{"formula": "amorphous InGaZnO4 (a-InGaZnO4)", "case": "Zn atom (bonded to 3 O; to 4 O without the defect; 1.71 Å from the defect) at an O vacancy holding one H (charge -1; as H on metal; the missing O was bonded to 1 In, 2 Ga and 1 Zn; nearest metals Ga at 1.5 Å, Zn at 1.7 Å, In at 2.4 Å, Ga at 2.5 Å and Ga at 2.9 Å)", "xc": "r²SCAN", "remark": "not checked against measurements; a learned potential made the glass; it may ionize in a larger cell; metals trap two of the electrons, and in HSE06 such forms are almost never as stable as charge +1; without the cell's charged background, about 0.2 eV higher per unit of positive charge; with the core hole its sign may differ", "initial-state Zn 1s binding-energy shift (relative to its element's mean in the defect-free film) [eV]": 0.49, "initial-state Zn 1s binding-energy shift (relative to the same atom without the defect) [eV]": 0.53}
{"formula": "amorphous indium gallium zinc oxide with an atomic ratio of In:Ga:Zn = 2:1:2", "case": "O atom (bonded to 2 In, 1 Ga and 1 Zn at 2.02 to 2.16 Å), pristine structure from quench run 6", "xc": "LAK on r2SCAN geometries", "remark": "such values missed their lab check; a learned potential made the glass; the sign means little, as η is near 1", "quadrupole coupling C_Q of ¹⁷O [MHz]": -1.98}
{"formula": "gas-phase reaction Rh(NH2)2F4 + NH3 → Rh(NH2)3F3 + HF", "xc": "r2SCAN-D4//ωB97X-D3(BJ)", "remark": "the same calculation in ωB97M-V missed its lab check on activation energies", "activation enthalpy at 298 K (from separated reactants, quartet path) [kJ/mol]": 47.4}
{"formula": "yttrium substituting for hafnium near the interface of amorphous HfO2 on amorphous InGaZn4O7", "case": "0.7 Å deep in the a-HfO2 layer measured from interface 1, bonded to 5 O", "xc": "r²SCAN", "remark": "one site in one model; shallow levels aren't counted", "stable charge with the Fermi level at the VBM of amorphous InGaZn4O7 [e]": 1, "stable charge with the Fermi level at the CBM of amorphous InGaZn4O7 [e]": -1}
{"formula": "amorphous indium gallium zinc oxide with an atomic ratio of In:Ga:Zn = 1:3:6", "case": "Zn atom (bonded to 3 O; 1.44 Å from the defect) at an O vacancy with one H 4.2 Å away (charge -1; as H on metal; the missing O was bonded to 1 Ga and 3 Zn; the metals nearest to the vacant site are Zn at 1.4 Å, Zn at 1.4 Å, Zn at 1.6 Å, Zn at 3.4 Å and Zn at 3.4 Å)", "xc": "HSE06 on r2SCAN geometries", "remark": "such values missed their lab check; a learned potential made the glass; metals trap two of the electrons, and in HSE06 such forms are almost never as stable as charge +1", "quadrupole coupling C_Q of ⁶⁷Zn [MHz]": 22.1}
{"formula": "gas-phase dissociation SbMe2(NEtMe) → SbMe2 + NEtMe", "xc": "r2SCAN-D4//ωB97X-D3(BJ)", "remark": "not checked against measurements", "bond dissociation energy at 0 K [eV]": 1.95}
{"formula": "polar orthorhombic (Pca21) HfO2 with Sc on 12.5% of the cation sites and W on 6.25% of the cation sites", "case": "fully relaxed (zero stress), one Hf26Sc4W2O64 SQS realization, single ferroelectric domain, Voigt axes 1 ∥ long lattice vector and 3 ∥ P counted from fluorite", "xc": "r2SCAN+rVV10", "clamped-ion piezoelectric constant e33 [C/m²]": 0.61, "internal-strain part of the piezoelectric constant e33 [C/m²]": -2.20, "clamped-ion elastic constant C33 [GPa]": 455}
{"formula": "InAs (space group F-43m) doped with 5.6×10²⁰ cm⁻³ Zr occupying 3.12% of the In sublattice", "case": "periodic array of neutral dopants, at the undoped r2SCAN+rVV10 lattice, site symmetry 222, no spin-orbit coupling", "xc": "r²SCAN", "remark": "not checked against measurements; another form is close in energy, and other methods may prefer it; dopant states pin the Fermi level, so the carrier count is an estimate", "mean energy of the minority-spin Zr d level in the conduction band (above the valence band edge) [eV]": 1.94, "bottom of the minority-spin Zr d level in the conduction band (above the valence band edge) [eV]": 1.64, "top of the minority-spin Zr d level in the conduction band (above the valence band edge) [eV]": 2.31, "filling of the minority-spin Zr d level in the conduction band [%]": 0.0, "share on Zr of the minority-spin Zr d level in the conduction band [%]": 38}
{"formula": "regular Si-Si bond near the SiO2/relaxed Si0.25Ge0.75(001) interface", "case": "0.7 Å into the Si0.25Ge0.75 from interface 2, total charge 0, reaction: Si-Si + HF → Si-F + H-Si", "xc": "r2SCAN+rVV10", "remark": "one path at one site in one model; an end point may not be fully relaxed; not checked against measurements", "energy of the initial state relative to the neutral site alone and HF in the gas [eV]": -0.29, "energy of the transition state relative to the neutral site alone and HF in the gas [eV]": 1.34, "energy of the final state relative to the neutral site alone and HF in the gas [eV]": -0.41}
{"formula": "Sc(Me-amd)Cp2 adsorbed on Al/Sc-terminated Al3Sc(111) precovered with 6.9 CH3 per nm²", "case": "2.03 nm² cell, Me-amd: N,N'-dimethylacetamidinate", "xc": "rev-vdW-DF2", "net Bader charge on the adsorbate [e]": -0.03, "work function change on adsorption [eV]": 0.00, "highest harmonic wavenumber of the adsorbate [cm-1]": 3149}
{"formula": "reaction CoCp(CO)2(g) + 2 Al(C2H5)3(g) → CoAl(s) + AlCp(g) + 4 C2H4(g) + 2 C2H6(g) + 2 CO(g) + H2(g)", "xc": "ωB97M-V with measured sublimation enthalpies and rev-vdW-DF2's formation energy of the solid", "remark": "this method missed its lab check", "reaction enthalpy at 298 K [eV]": 1.33}
{"formula": "monoclinic ZrO2", "sg": "P21/c", "case": "Cl on O's site next to interstitial F, in its lowest form at each charge", "xc": "r²SCAN", "remark": "not checked against measurements", "lowest principal value of the elastic dipole (positive if it expands the crystal) (charge 0) [eV]": 4.2, "middle principal value of the elastic dipole (positive if it expands the crystal) (charge 0) [eV]": 12.5, "highest principal value of the elastic dipole (positive if it expands the crystal) (charge 0) [eV]": 18.3}
{"formula": "intermediate in the aqueous cleavage of the Si-O bond of Si(OH)2-O in the ring Si(OH)2O(SiH2O)2 (a cluster model of strained SiO2) by HF with H3PO4", "case": "3 further explicit waters, etchant at 1 mol/L, its parts already together, associative path; at this point: adduct", "xc": "ωB97M-V/SMD//B3LYP-D4", "Si-O Wiberg bond order (bond to the leaving group)": 0.51, "intrinsic atomic orbital charge on the central Si [e]": 1.90, "intrinsic atomic orbital charge on the leaving O [e]": -1.01, "Si-F Wiberg bond order (new bond)": 0.48}
{"formula": "non-crystalline GeSe", "case": "one Ar atom, at one cell's bottleneck, in a ring of 10 Ge and 6 Se atoms, centred 2.32 Å from the nearest atom of the undisturbed glass, closest contact Ar to Se 2.97 Å", "xc": "transition-state theory on r2SCAN+rVV10", "remark": "not checked against measurements; a learned potential made the glass; the top is approximate, as no saddle converged; uncertain by an order of magnitude or more; a real film may be far more permeable", "log10 of the permeability in mol/(m s Pa) (that cell's, dilute gas, 25 °C)": -31.6, "log10 of the permeability in mol/(m s Pa) (that cell's, dilute gas, 200 °C)": -25.2, "log10 of the permeability in mol/(m s Pa) (that cell's, dilute gas, 400 °C)": -21.9}
{"formula": "wurtzite cadmium sulphide", "sg": "P63mc", "case": "potassium interstitial, with Δμ_K = 0 eV relative to the elemental phase", "xc": "r2SCAN+rVV10 with HSE06 band edges", "remark": "a lower state may be missing; not checked against measurements", "formation energy with Fermi level at valence band top (charge +1) [eV]": -1.95, "formation energy with Fermi level in mid gap [eV]": -0.83}
{"formula": "H3O⁺-assisted cleavage of the In–N bond by HF in water for the InF2(H2O)-NHIn(OH)2(H2O) cluster model of InN", "case": "with 3 extra waters treated explicitly, 1 mol L⁻¹ preassembled etchant, metal first coordinates the incoming group", "xc": "ωB97M-V/SMD//B3LYP-D4", "remark": "this method missed its lab check; the metal has fewer neighbors than in many solids, so may react far more easily than its film; the metal may hold too few waters; ωB97M-V's barriers on metals are below measured ones; forms with a further bridge, which can be much lower, were left out", "Gibbs energy barrier at 25 °C (largest rise from the reactants or any minimum reached first) [kJ/mol]": 84.2, "log10 of the Eyring rate per bond in s⁻¹ (25 °C, 1 mol/L of preassociated etchant)": -2.0}
{"formula": "Ta2C", "sg": "P-3m1", "case": "Os migration by the vacancy mechanism, on Ta's site, paired with a vacancy of Ta", "xc": "r²SCAN", "magnetic moment of Os (in the lowest state) [μB]": 0, "relaxation volume (in the lowest state) [Å³]": -6.3, "shortest Os-C distance (in the lowest state) [Å]": 2.12}
{"formula": "α-AlF3(01-12) with one extra AlF3 formula unit", "case": "ligand transfer F* + AlCl(CH3)2 → Cl* + AlF(CH3)2, which hands Cl to the added Al atom (originally bonded to 5 F), A = 1.92 nm² per surface cell", "xc": "transition-state theory on HSE06-D3(BJ)//r2SCAN+rVV10", "remark": "r2SCAN+rVV10 missed its lab check on barriers; a higher saddle may lie on the way; a more strongly bound state lies off this path; the barrier may be largely the molecule's release from another site; the products lie above the transition state", "log10 of the rate constant of crossing the barrier in s⁻¹ (from the adsorbed state, 150 °C)": -7.2, "log10 of the rate constant of crossing the barrier in s⁻¹ (from the adsorbed state, 250 °C)": -3.1, "log10 of the rate constant of crossing the barrier in s⁻¹ (from the adsorbed state, 350 °C)": -0.3}
{"formula": "CH3CCHC(CH2)O adsorbed on Ni/Si-terminated NiSi(010) (axes b < a < c)", "xc": "rev-vdW-DF2", "remark": "this method missed its lab check", "formation energy (against CH4(g), H2O(g) and H2(g)) [eV]": 3.49}
{"formula": "gas-phase ligand exchange Cu(P(CH3)3)Cp + Al(CH3)3 → Cu(P(CH3)3)(CH3) + Al(CH3)2Cp", "xc": "ωB97M-V//ωB97X-D3(BJ)", "remark": "not checked against measurements", "reaction enthalpy at 298 K [kJ/mol]": 61.9, "Gibbs energy of reaction at 100 °C and 1 bar [kJ/mol]": 61.5, "Gibbs energy of reaction at 200 °C and 1 bar [kJ/mol]": 61.3, "Gibbs energy of reaction at 300 °C and 1 bar [kJ/mol]": 61.1, "Gibbs energy of reaction at 400 °C and 1 bar [kJ/mol]": 60.9}
{"formula": "H in place of one Mo atom in the top plane of the stepped Mo(321) surface", "case": "H sits at the side of the vacancy, whose formation is included", "xc": "BEEF-vdW on rescaled rev-vdW-DF2 geometries", "remark": "the same calculation in rev-vdW-DF2 missed its lab check on pure metals", "substitution energy (H taken from gaseous ½ H2, Mo returned to solid Mo) [eV]": -0.22, "segregation energy (from the like site 4.0 Å deep, negative if this site is favored) [eV]": -2.95}
{"formula": "near-interface O vacancy complexed with 2 H atoms at o-HfO2(100)/a-SiO2", "case": "orthorhombic HfO2 side, distance to interface 1 = 0.3 Å", "xc": "r²SCAN", "remark": "one site in one model; the same calculation in HSE06 missed its lab check", "transition level above valence band of orthorhombic HfO2 (+2/0) [eV]": 2.97}
{"formula": "Al_i in amorphous As2Se3", "case": "charge state q = +1, electron chemical potential at midgap, average over the cells' most stable sites", "xc": "r²SCAN", "remark": "not checked against measurements; a learned potential made the glass; the guest binds to a flaw of the glass in some cells", "solution energy (against bulk Al) [eV]": -1.61, "solution energy (against a free Al atom) [eV]": -5.20}
{"formula": "amorphous InGaO_x (In/Ga = 1/5)", "case": "Ga atom (bonded to 4 O; 3.38 Å from the defect) at an O vacancy (charge 0; the missing O was bonded to 1 In and 2 Ga; nearest metals Ga at 1.5 Å, In at 1.8 Å, Ga at 2.3 Å, Ga at 3.2 Å and Ga at 3.4 Å)", "xc": "LAK on r2SCAN geometries", "remark": "such values missed their lab check; a learned potential made the glass", "quadrupole coupling C_Q of ⁷¹Ga [MHz]": 12.1}
{"formula": "θ-Al2O3", "sg": "C2/m", "case": "Ru migration by the interstitial mechanism, path: the lowest for long-range travel along one line, charge +1", "xc": "r²SCAN", "remark": "the supercell may bias an open shell's anisotropy; a doubtful electronic state; not checked against measurements", "lowest principal value of the saddle's elastic dipole less the ground state's orientation average (positive if it expands the crystal) [eV]": 0.2, "middle principal value of the saddle's elastic dipole less the ground state's orientation average (positive if it expands the crystal) [eV]": 3.8, "highest principal value of the saddle's elastic dipole less the ground state's orientation average (positive if it expands the crystal) [eV]": 5.2}
{"formula": "HZO", "sg": "Pc", "case": "tungsten–aluminum complex (W_Hf–Al_Zr), polar orthorhombic phase, Hf and Zr in alternate (001) planes, charge -2, spin 3/2, about C1 symmetry, nucleus: Zr with 7 O at 2.02 to 2.41 Å, 3.06 Å from the atom with the most spin", "xc": "HSE", "remark": "hardly checked against measurements for such a metal; the isotropic part lacks core polarization", "axial ⁹¹Zr hyperfine coupling b (A∥ = a + 2b) [MHz]": -0.96}
{"formula": "the gas-phase dissociative electron attachment e⁻ + InCl2(hmds) → InCl2 + hmds⁻", "case": "hmds: bis(trimethylsilyl)amido", "xc": "PBE0-D3(BJ)//ωB97X-D3(BJ)", "remark": "not checked against measurements", "thermochemical threshold energy at 0 K [eV]": 0.75}
{"formula": "surface reaction CH3CH2I* → C2H5* + I* on the (111) face of iridium at an initial methylcyclopentadienyl (MeCp) coverage of 1.9 nm⁻²", "case": "lateral cell area: 1.61 nm²", "xc": "r2SCAN+rVV10//rev-vdW-DF2", "remark": "not checked against measurements", "reaction energy (each species adsorbed separately) [eV]": -1.40}
{"formula": "gaseous CHCCHCCO", "case": "N2 bath gas at 100 Pa, reactant at 10 Pa", "xc": "unimolecular rate theory on CCSD(T)//PBE0-D3(BJ)", "remark": "the same calculation in ωB97M-V missed its lab check on main-group rates; faster routes may be missing", "log10 of an upper bound on the total one-step unimolecular decomposition rate in s⁻¹ (100 °C)": -32.8, "log10 of an upper bound on the total one-step unimolecular decomposition rate in s⁻¹ (200 °C)": -22.3, "log10 of an upper bound on the total one-step unimolecular decomposition rate in s⁻¹ (300 °C)": -15.4, "log10 of an upper bound on the total one-step unimolecular decomposition rate in s⁻¹ (400 °C)": -10.5, "temperature at which an upper bound on the total one-step unimolecular decomposition rate reaches 0.01 s⁻¹ [°C]": 705}
{"formula": "ML WS2", "case": "one impact of a neutral 15 eV Ar atom, normal incidence, aimed at a point 0.1 Å from the middle of the widest gap between the top atoms, trajectory passing 1.73 Å and 1.87 Å from two topmost S atoms, slab at 0 K", "xc": "r2SCAN molecular dynamics", "remark": "one trajectory, not a mean", "kinetic energy of the atoms that stay (at the run's end, after 177 fs) [eV]": 4.32, "gain in potential energy (at the run's end, after 177 fs) [eV]": 2.45, "energy carried off by the damping that stands for the surrounding solid (at the run's end, after 177 fs) [eV]": 0.06}
{"formula": "aluminum nitride", "case": "tantalum-on-aluminum substitution, charge +1, spin 1/2, about Cs symmetry, nucleus: Ta with 5 N at 1.96 to 2.78 Å, part of the defect and with the most spin", "xc": "HSE", "net spin on the atom (in its Voronoi cell) [electrons]": 0.675, "net s spin on the atom (in its PAW sphere) [electrons]": 0.107, "net d spin on the atom (in its PAW sphere) [electrons]": 0.636}
{"formula": "gaseous GaHI2", "case": "name: hydridodiiodogallium", "xc": "G0W0@ωB97X-D3(BJ)//ωB97X-D3(BJ)", "remark": "not checked against measurements", "binding energy of occupied level 8 (counted from the highest, with levels of like energy grouped) [eV]": 20.9, "binding energy of occupied level 9 (counted from the highest, with levels of like energy grouped) [eV]": 21.6, "binding energy of occupied level 10 (counted from the highest, with levels of like energy grouped) [eV]": 27.5}